First-principles data

When strontium aluminum tantalate (Sr2AlTaO6) in #123 (-1% uniaxial strain along [100]) is calculated with DFT-PBEsol, the c-axis lattice parameter is 7.814 Å, the mass density is 6.677 g/cm3, the nearest-neighbor distance averaged over all atoms is 2.072 Å, the shortest Sr nearest-neighbour distance is 2.570 Å, the distance from strontium to the furthest atom in its first coordination sphere is 2.966 Å and the avg. transverse strain ε_T is 0.232 %.

We ran SevenNet-0+D3(BJ) (machine-learned potential) on spinel cadmium thioaluminate and found that its lowest zone-centre optic mode frequency (negative when imaginary) is 94.33 1/cm.

When ordered Cd0.5Zn0.5S in #115 (-0.5% biaxial strain in the (110) plane) is calculated with DFT-PBE, the unit-cell parameter a is 4.003 Å, the c-axis lattice parameter is 5.717 Å, the mass density is 4.386 g/cm3, the nearest-neighbor distance averaged over all atoms is 2.420 Å, the shortest Zn nearest-neighbour distance is 2.377 Å and the distance from zinc to the furthest atom in its first coordination sphere is 2.377 Å.

When AgNiAsCl in #160 is calculated with DFT (LDA), the volume is 17 Å3/atom.

We ran DFT (LDA) on hexagonal boron nitride (+2% biaxial strain in the (0001) plane) and found that its calculated bandgap is 3.2 eV. Measurements on unstrained BN (hexagonal, P63/mmc) find a band gap of 5.9 eV.

We ran HSEsol on cubic MgPb2TeO6 and found that its calculated minimum direct band gap is 4.130 eV.

When RuPb2 in P42/mnm is calculated with DFT-PBE (remark: doubtful), the near-Fermi-level density of states (DOS, window half-width ≈ 0.2 eV) is 0.317 states/eV per atom.

When Cr3Fe3GaBi in #6 (-4.5% uniaxial strain along [100]) is calculated with DFT-PBEsol (remark: doubtful), the net magnetization is 0.7 Bohr magnetons per atom.

We ran DFT-PBE on MnZnSe2 in #187 and found that its highest spin magnetic moment among all atomic sites is 4.673 μ_B.

When kappa-aluminium oxide (+1.2% biaxial strain in the (010) plane) is calculated with DFT (r2SCAN), the distance from aluminum to the furthest atom in its first coordination sphere is 2.258 Å and the out-of-plane strain ε_⊥ for the (010) orientation is -0.917 %.

When TiSiC2 in P3m1 is calculated with MACE-MPA-0+D3(BJ) (machine-learned potential), the volume is 12 Å3/atom.

When Sn3Ge2SiN8 in Pm (+1.5% uniaxial strain along [100], other dimensions held) is calculated with HSE06@PBE, the calculated minimum direct band gap is 1.933 eV.

When In2GaAlAs4 in #115 is calculated with DFT (LDA), the E_form is -0.3 eV/atom.

When Hf2Mo3N5 in #139 is calculated with DFT (LDA), the volume is 10 Å3/atom.

We ran PET-OMat-S (machine-learned potential) on beta-iron monoboride in #62 (-1.5% biaxial strain in the (001) plane) and found that its strain energy is 5.109 meV atom⁻¹ and its average in-plane normal stress (+ tensile, − compressive) is -6.995 GPa.

When Ge2Zr3O10 in R-3m (at 2 GPa) is calculated with DFT-PBEsol, the electron effective mass m* is 1.17 m0.

We ran DFT-PBEsol on Cu2InAlO4 in #12 (+0.5% biaxial strain in the (010) plane) and found that its volume is 12 Å3/atom.

When Mg2Pt in #180 (-2% biaxial strain in the (10-10) plane) is calculated with DFT (r2SCAN), the volume is 18 Å3/atom.

We ran DFT (LDA) on CrGe2S3 in Immm and found that its net magnetization is 0.7 Bohr magnetons per atom.

When ordered Sc0.5Ga0.5N in #166 (on the lattice of ScInN2) is calculated with LDA (VWN), the calculated bandgap is 1.4 eV.

When WSeTe in #187 (+1% biaxial strain in the (0001) plane) is calculated with vdW-DF-cx, the electron effective mass m* is 0.46 m0.

When HfWN in #8 is calculated with vdW-DF-C09, the near-Fermi-level density of states (DOS, window half-width ≈ 0.2 eV) is 0.315 states/eV per atom.

We ran DFT-PBE on octalithium plumbate (Li8PbO6) in #148 (remark: doubtful: it includes the strain energy of another functional's geometry) and found that its E_form is -1.7 eV/atom.

We ran DFT (LDA) on ZnGeN2 in R3m and found that its unit-cell parameter a is 3.157 Å, its c-axis lattice parameter is 15.60 Å, its mass density is 6.142 g/cm3 and its nearest-neighbor distance averaged over all atoms is 1.859 Å.